Calculated properties

r2SCAN+rVV10 run on one HCl molecule on free-standing monolayer h-BN with a six-atom hole (one ring) whose 6 rim atoms each carry one H, at the transition state for passing through finished: harmonic frequency of the adsorbate's highest mode (frozen substrate) = 2770 1/cm, wavenumber of the guest's 2nd highest vibration in the harmonic approximation (sheet immobilised) = 551 1/cm, wavenumber of the guest's 3rd highest vibration in the harmonic approximation (sheet immobilized) = 382 1/cm, ν_harm of the permeant's 4th highest vibration with the membrane immobilised = 216 1/cm, ν_harm of the permeant's 5th highest vibration with the membrane immobilised = 180 1/cm
PBE0-D3(BJ) on r2SCAN+rVV10 geometries run on carbon-doped oxide (SiCOH) with two CH3 for every three Si (amorphous Si27C18O45H54 model), reaction Si-CH3 + HCl → Si-Cl + CH4 of one molecule with one Si-CH3 bond, lowest found in a search over such bonds (remark: the same calculation in r2SCAN+rVV10 missed its lab check on reaction energies; the glass is a bond-switching model) finished: final-state energy relative to the free reactant molecule and pristine glass (by-product in the gas phase, negative if exoergic) = -1.09 eV